Calculated properties

Crystal; Symmetry; System; Method; Remark; Result
adsorbed CH₃CHNCH₃ on the Al/Cu-terminated (001) facet of the η2 phase of CuAl (lattice parameters a > c > b); -; -; rev-vdW-DF2; -; "d(C_ads–Al_surf), shortest 2.08 Å; d(N_ads–Al_surf), shortest 2.00 Å; carbon–carbon bond length in the adsorbate 1.53 Å; longest carbon-nitrogen bond length in the adsorbate 1.51 Å"
clean (110) face of SnO₂ in the rutile structure; -; "F atom (in F5Mo; bonded to Mo; F-Mo 1.85 Å) of reacted MoF6 (split into F5Mo (on O and Sn) and F (on Sn)), adsorbed at a surface density of 0.78 × 10¹⁴ per cm²"; PBEsol ΔSCF on r2SCAN+rVV10 geometries; "not checked against measurements; other products may be lower; less sure, as electrons probably drifted into a level that the hole pulls down"; chemical shift ΔE_b of the fluorine 1s binding energy relative to fluorine bonded to molybdenum in MoF₆ vapour -2.06 eV
Al(C₂H₅)₃(ads) → Al(C₂H₅)₂(ads) + C₂H₅(ads) on Al-terminated ZrAl3-type ZrAl₃(110); -; -; harmonic transition-state theory on r2SCAN+rVV10//rev-vdW-DF2; "the same calculation in rev-vdW-DF2 missed its lab check on barriers; it probably has a faster way to split; the saddle is mainly another motion than the bond's breaking; a reactant or product has no intact minimum; further bonds break past the saddle"; "log10 of the rate constant of the forward reaction in s⁻¹ at 200 °C 12.6; log10 of the rate constant of the forward reaction in s⁻¹ at 300 °C 12.6; log10 of the rate constant of the forward reaction in s⁻¹ at 400 °C 12.6; log10 of the reaction probability per gas-surface collision at 300 °C 0.0"
monoclinic ZrO₂; -; Hf-Al pair (Hf_Zr–Al_Zr), charge 0, spin 1/2, about C1 symmetry, nucleus: Zr with 7 O at 2.05 to 2.32 Å, 2.32 Å from the atom with the most spin; DD-PBE0 on HSE06 geometries; a lower, rearranged state exists; "⁹¹Zr quadrupole coupling constant C_Q -38.1 MHz; local spin population from Voronoi analysis -0.011 electrons"
hydroxyl-covered m-HfO₂(-111) with terminal OH at 2.3/nm², bridging OH at 2.3/nm² and H₂O at 2.3/nm²; -; C atom (bonded to 3 H and C) of intact adsorbed EtOH, adsorbed at a surface density of 0.76 × 10¹⁴ per cm²; r2SCAN ΔSCF on r2SCAN+rVV10 geometries; not checked against measurements; "core-level C 1s binding-energy shift relative to C bonded to 3 H and C in gaseous EtOH -0.09 eV; initial-state part of the C 1s shift (relative to C bonded to 3 H and C in gaseous EtOH) 0.90 eV; final-state (screening) part of the C 1s shift (relative to C bonded to 3 H and C in gaseous EtOH) -0.99 eV"
a-Ga-Zn-O (cation ratio Ga:Zn = 1:2); -; "Zn atom (bonded to 4 O; to 5 O without the defect; 3.34 Å from the defect) at interstitial H (charge -1; as H on metal; nearest metals Zn at 1.7 Å, Zn at 1.8 Å, Zn at 2.7 Å, Zn at 3.0 Å and Zn at 3.3 Å)"; LAK on r2SCAN geometries; "such values missed their lab check; a learned potential made the glass; usually not the lowest form at this charge; includes a lasting rearrangement of the glass"; C_Q (e²qQ/h) of ⁶⁷Zn 19.3 MHz
β-phase ZrF₄(-111); -; reaction Zr* + 4 F* + 4 SiH4(g) → Zr vacancy + ZrH4(g) + 4 SiH3F(g) at a top Zr atom (originally bonded to 6 F), A = 1.80 nm² per surface cell; HSE06-D3(BJ)//r2SCAN+rVV10; r2SCAN+rVV10 missed its lab check on which materials etch; overall reaction energy, normalized per atom removed 7.36 eV
MoP; P-6m2; La replacing Mo, Δμ_i ≤ 0 and vacancy E_f ≥ 0 as the only bounds on the rich limits, no limits from other compounds; RPBE on r2SCAN geometries; not checked against measurements; "heat of solution of bulk lanthanum at the Mo-rich limit 2.59 eV; heat of solution of bulk lanthanum at the P-rich limit 1.34 eV"
amorphous mixed oxide of indium, gallium and zinc in the atomic proportions 3:2:1; -; "O atom (bonded to 2 In and 1 Ga; 2.75 Å from the defect) at an O vacancy (charge +2; the missing O was bonded to 1 In and 2 Ga; nearest metals Ga at 1.7 Å, In at 2.4 Å, Ga at 2.9 Å, Ga at 3.0 Å and In at 3.4 Å)"; DFT-r2SCAN; "not checked against measurements; a learned potential made the glass; includes a lasting rearrangement of the glass; without the cell's charged background, about 0.2 eV higher per unit of positive charge; with the core hole its sign may differ"; "initial-state oxygen 1s core-electron binding energy minus its mean value in the film without defects 0.10 eV; initial-state oxygen 1s core-electron binding energy minus that of the same atom without the defect 0.23 eV"
β-Ga₂O₃; C2/m; Sr replacing Ga, charge 0, spin 1/2, on the Ga site with 6 O at a mean 2.00 Å, about C1 symmetry, nucleus: Ga with 6 O at 1.93 to 2.08 Å, 3.25 Å from the atom with the most spin; DD-PBE0 on HSE06 geometries; a lower, rearranged state exists; "nuclear quadrupole coupling constant (NQCC) of gallium-69 9.44 MHz; local spin population from Voronoi analysis -0.003 electrons"
As dangling bond (backed by two Ga and one As) with added F near the interface of Al2O3 on As-terminated GaAs(001); -; 1.2 Å into GaAs from its As-terminated (001) underside, which forms interface 2 with Al₂O₃; HISS; "one site in one model; the site was built around H, so may be tight; a lower structure may be missing; the passivant doesn't stay bonded at the defect; the defect moves or rebonds away from this site; not checked against measurements"; "detachment energy of fluorine as a free atom, with the charge state staying at -1 3.55 eV; binding energy with respect to free atomic fluorine (positive if favorable) for a Fermi level at the GaAs valence band edge 4.33 eV"
Ti; P6₃/mmc; isolated 0.23 nm thick (0001) slab, 1-atomic-layer slab; PBEsol on rescaled r2SCAN geometries; not checked against measurements; "E − E_bulk per atom at 0 K 2.191 eV per atom; excess energy normalized by the nominal surface area at 0 K 2.41 J/m^2"
amorphous mixed oxide of indium, gallium and zinc in the atomic proportions 5:1:6; -; Zn atom (bonded to 5 O at 2.05 to 2.35 Å), quenched, defect-free, sample ID 7; LAK on r2SCAN geometries; "such values missed their lab check; a learned potential made the glass"; C_Q (e²qQ/h) of ⁶⁷Zn -7.0 MHz
elementary step MoOBr₄* + * → MoOBr₃* + Br* on Mo₅Si₃(110) with Si termination; -; -; harmonic transition-state theory on RPBE//rev-vdW-DF2; -; "log10 of the rate constant of the forward reaction in s⁻¹ at 200 °C 12.1; log10 of the rate constant of the forward reaction in s⁻¹ at 300 °C 12.2; log10 of the rate constant of the forward reaction in s⁻¹ at 400 °C 12.3; log10 of the reverse reaction rate per site in s⁻¹ at unit coverages and 300 °C 1.5; log10 of the reaction probability per gas-surface collision at 300 °C 0.0"
F on O's site in amorphous In-Ga-Zn oxide (In:Ga:Zn = 1:1:2); -; -; HSE06 (relaxed in HSE06); "a learned potential made the glass; not checked against measurements; some of its traps are shallow in r2SCAN, and may ionise in a larger cell"; standard deviation among sites of the thermodynamic charge transition level (+1/-1) 0.28 eV
β-Si3N4(0001) with 6.0 OH and 6.0 NH per nm²; -; Ga atom (bonded to 3 C, and to O of the surface) of intact adsorbed GaEt3, coverage 0.67 per nm²; HSE06 ΔSCF on r2SCAN+rVV10 geometries; "not checked against measurements; the surface is metastable, as it has a lower form"; Ga 2p3/2 core-level shift (CLS) vs. gas-phase TEGa Ga bonded to 3 C -1.23 eV
vacant O site with NH introduced, near the interface of amorphous HfO₂ on amorphous In₂O₃; -; within non-crystalline In₂O₃, 1.3 Å from interface no. 1; HISS; "one site in one model; a nearby site is lower; a lower state of another sort isn't counted; a lower structure may be missing; the passivant doesn't stay bonded at the defect; the defect moves or rebonds away from this site; includes a wider rearrangement of the stack; an unsure charge correction; its depth differs with its charge; not checked against measurements"; "ΔE_pass vs. gas-phase N₂ and H₂ molecules, negative if exothermic, E_F at the mid-gap of a-In₂O₃ -2.53 eV; passivation energy, NH₃ in and H₂ out, exothermic < 0, Fermi level at amorphous In₂O₃ mid-gap -1.31 eV"
fluorinated monoclinic ZrO2(-111), with 18.0 F per nm²; -; "reaction Zr* + 4 F* + 3 CH3OH(g) → Zr vacancy + ZrF(OCH3)3(g) + 3 HF(g) at a top Zr atom (originally bonded to 6 F; already out on the surface, 6.4 Å from its lattice site), in a rebuilt form of the surface, 1.33 nm² cell"; HSE06-D3(BJ)//r2SCAN+rVV10; "r2SCAN+rVV10 missed its lab check on which materials etch; the surface has many rebuilt forms, and lower ones may exist; the surface is metastable, as it has a lower form"; overall reaction energy, normalized per atom removed 3.66 eV
zinc-blende GaP; F-43m; Mg on Ga's site next to Zn on Ga's site, charge -1, spin 1/2, about Cs symmetry, nucleus: Zn with 4 P at 2.34 to 2.40 Å, part of the defect, 2.36 Å from the atom with the most spin; DFT-HSE06; probably depends on the cell's size; "eQV_zz/h (⁶⁷Zn) 14.6 MHz; quadrupolar asymmetry parameter η_Q 0.30; local spin population from Voronoi analysis 0.030 electrons; s-projected spin magnetization within the atom's PAW sphere -0.004 electrons; p-orbital spin population in the atom's PAW sphere 0.012 electrons; d contribution to the site's PAW-sphere spin magnetisation 0.013 electrons"
periclase (MgO); -; Ti-Ga pair (Ti_Mg–Ga_Mg), charge 0, spin 1/2, about C2v symmetry, nucleus: Ti with 6 O at 2.05 to 2.34 Å, part of the defect and with the most spin; r2SCAN on HSE06 geometries; this charge is never the stable one; local spin population from Voronoi analysis 0.973 electrons
amorphous mixed oxide of indium, gallium and zinc in the atomic proportions 1:4:1; -; "In atom (bonded to 6 O; 3.93 Å from the defect) at an O vacancy holding one H (charge -1; as H on metal; the missing O was bonded to 2 Ga and 1 Zn; nearest metals Ga at 1.5 Å, Ga at 1.5 Å, Zn at 2.1 Å, Zn at 3.5 Å and Zn at 3.6 Å)"; DFT-r2SCAN; "not checked against measurements; a learned potential made the glass; metals trap two of the electrons, and in HSE06 such forms are almost never as stable as charge +1; without the cell's charged background, about 0.2 eV higher per unit of positive charge; with the core hole its sign may differ"; "initial-state indium 1s core-electron binding energy minus its mean value in the film without defects -0.42 eV; initial-state indium 1s core-electron binding energy minus that of the same atom without the defect 0.01 eV"
single Cu atom adsorbed on monolayer 1T-ZrS₂; -; -; HSE06+D3(BJ)//r2SCAN+rVV10; "the same calculation in r2SCAN+rVV10 missed its lab check on metal adatoms; the program warned about an electronic state; may depend on the cell and k-mesh"; E_b of the adatom relative to the free atom (negative = bound) -2.757 eV
the reaction NiCp(NO)* → Ni(Cp)* + NO* on Si-terminated NiSi2(111) precovered with 7.8 Cl per nm²; -; 1.15 nm² cell; optB88-vdW//rev-vdW-DF2; "the same calculation in rev-vdW-DF2 missed its lab check on clean surfaces' barriers; the surface itself rearranges; the layer rearranges into a higher form than its reference, and a lower one may exist; only an estimate, as no saddle converged; it binds differently on the clean surface"; transition-state destabilisation relative to the clean surface, both energies referenced to the gas (positive = less stable) 1.54 eV
Ru(0001)-(1×1)-H with H in all fcc hollows; -; "C atom (in a molecule with no bond to the surface; bonded to 3 C) of intact adsorbed benzaldehyde, adsorbed at a surface density of 0.99 × 10¹⁴ per cm²"; r2SCAN on r2SCAN+rVV10 geometries; a charge-transfer final state, so the main line may lie higher; "Bader charge of C with the core hole (hole charge included) -1.25 e; adsorbate's uptake of Bader electrons in response to core ionisation (overstates the charge transfer) 0.64"
zinc-blende GaAs; F-43m; Ga-on-As antisite, lowest-energy configuration for each charge state; DFT-r2SCAN; -; "relaxation volume in charge state -2 with the Fermi level at the valence band maximum 5.7 Å^3; defect relaxation volume in charge state -2 at E_F = E_CBM -29.8 Å^3; dΔE_f/dε for (001) in-plane biaxial strain (positive in tension), q = -2, ε_F = 0 at the VBM -30 meV/%; formation energy change per unit tensile strain under [110] uniaxial stress, q = -2, E_F at the valence band maximum -15 meV/%"
F-covered W(100) at a coverage of 5.0 F atoms/nm², starting from the clean surface; -; A = 0.80 nm² per surface cell; r2SCAN+rVV10; "r2SCAN+rVV10's magnetism here may be an artefact; this method missed its lab check on level shifts"; "Φ 5.51 eV; shift in work function (ΔΦ) caused by the surface modification 1.08 eV"
bare Al(111); -; "reaction NH2* → NH* + H* (ligand's decomposition on a metal; following NH3 → NH2* + H), 1.10 nm² cell"; rev-vdW-DF2//r2SCAN+rVV10; not checked against measurements; reaction energy -0.30 eV
α-cristobalite SiO₂(101) with a single-silanol density of 4.9 nm⁻²; -; "band of the Si-O stretch of OH bonded to Hf and Si (mixed with the torsion of OH bonded to Si; 2 modes per cell) at the reacting site before the step Hf-O-H* + GaMe3 → Hf-O-GaMe2* + CH4 (earlier: HfCl4 binds at O-H and loses Cl as HCl, then H2O replaces the grafted group's Cl with OH, releasing HCl (three times)), A_cell = 1.6 nm²"; DFT-PBEsol; such values missed their lab check in r2SCAN+rVV10; ω_harm (intensity-weighted mean) 845 cm-1
C; Fd-3m; selenium replacing carbon at the intrinsic stacking fault on the (111) plane, in the q = 0 charge state; PBEsol on rescaled r2SCAN geometries (VASP); "not checked against measurements; a lower structure may be missing"; E_seg at the site nearest the fault plane, negative for binding -0.663 eV
the reaction CH2CH* → CH2C* + H* on Al-terminated NiAl(100); -; -; optB88-vdW//rev-vdW-DF2; the same calculation in rev-vdW-DF2 missed its lab check; E_a from the adsorbed reactant 1.47 eV
Ir; Fm-3m; manganese impurity atom on the (111) facet, unreconstructed stepped (332) surface, 12.5 Å wide terraces, close-packed B steps with triangular microfacets, decorated with one Mn adatom every 8.1 Å along the edge; DFT-PBEsol; -; Mn site moment, m(Mn) 3.7 μ_B
amorphous mixed oxide of indium, gallium and zinc in the atomic proportions 2:1:2; -; "In atom (neighbours O at 2.09, 2.13, 2.14, 2.21, 2.22 and 2.51 Å; nearest metal Zn at 2.89 Å; 5.32 Å from the defect) at an O vacancy holding one H (charge 0; as H on metal; the missing O was bonded to 2 In and 1 Ga; nearest metals Ga at 1.6 Å, In at 1.7 Å, Ga at 3.3 Å, In at 3.4 Å and Zn at 3.5 Å)"; DFT-r2SCAN; "a learned potential made the glass; it may ionize in a larger cell; this form is never the stable one in HSE06"; "s-projected atomic spin population (PAW sphere) 0.003 electrons; p-orbital spin population in the atom's PAW sphere 0.001 electrons; net spin of d character in the atom's projector augmented-wave sphere 0.000 electrons"